{"formula": "ZrNI on MgAl2Se4", "xc": "r²SCAN+rVV10", "binding energy [meV/Å²]": 13.0, "spacing [Å]": 3.68, "interface dipole [eV]": 0.0239}